First-principles data

r²SCAN+rVV10 gives tetragonal Bi$_3$Ca$_5$F (I4/mcm, tetragonal) an elastic stiffness C11 of 72.8 GPa, an elastic stiffness C12 of 21.3 GPa, an elastic stiffness C13 of 27.4 GPa, an elastic stiffness C33 of 67.5 GPa, an elastic stiffness C44 of 27.2 GPa and an elastic stiffness C66 of 36.1 GPa.
r²SCAN+U predicts that triclinic O$_{13}$P$_3$W$_2$ (P$\bar{1}$, triclinic) has an elastic stiffness C24 of 9.3 GPa, an elastic stiffness C25 of 0.2 GPa, an elastic stiffness C26 of 1.6 GPa, an elastic stiffness C34 of 6.9 GPa, an elastic stiffness C35 of 11.6 GPa and an elastic stiffness C36 of -11.9 GPa.
r²SCAN+U predicts that rhombohedral CaNiO$_8$Pd$_3$ (R$\bar{3}$m, rhombohedral) has an elastic stiffness C11 of 229 GPa, an elastic stiffness C12 of 75.2 GPa, an elastic stiffness C13 of 40.0 GPa, an elastic stiffness C33 of 93.3 GPa, an elastic stiffness C44 of 27.5 GPa and an elastic stiffness C14 of -4.3 GPa.
DFT (r2SCAN) predicts that La2Ir4SnSb3 (P-4m2) has an elastic stiffness C11 of 185 GPa, an elastic stiffness C12 of 97.2 GPa, an elastic stiffness C13 of 134 GPa, an elastic stiffness C33 of 198 GPa, an elastic stiffness C44 of 47.9 GPa and an elastic stiffness C66 of 29.9 GPa.
DFT (r2SCAN) predicts that orthorhombic IrMgO$_4$ (Pnc2, orthorhombic) has an elastic stiffness C44 of 151 GPa, an elastic stiffness C55 of 74.7 GPa and an elastic stiffness C66 of 93.5 GPa.
DFT (r2SCAN) gives orthorhombic Co$_3$Ga$_2$Mn$_3$ (Pmmm, orthorhombic) an elastic stiffness C11 of 175 GPa, an elastic stiffness C12 of 98.0 GPa, an elastic stiffness C13 of 39.9 GPa, an elastic stiffness C22 of 142 GPa, an elastic stiffness C23 of 107 GPa and an elastic stiffness C33 of 147 GPa.
r²SCAN+U gives orthorhombic MgNi$_2$O$_5$ (Cmcm, orthorhombic) an elastic stiffness C44 of 11.5 GPa, an elastic stiffness C55 of 68.7 GPa and an elastic stiffness C66 of 13.6 GPa.
DFT (r2SCAN) gives tetragonal As$_2$MgRu$_2$ (I4/mmm, tetragonal) an elastic stiffness C11 of 220 GPa, an elastic stiffness C12 of 131 GPa, an elastic stiffness C13 of 84.3 GPa, an elastic stiffness C33 of 202 GPa, an elastic stiffness C44 of 16.8 GPa and an elastic stiffness C66 of 94.9 GPa.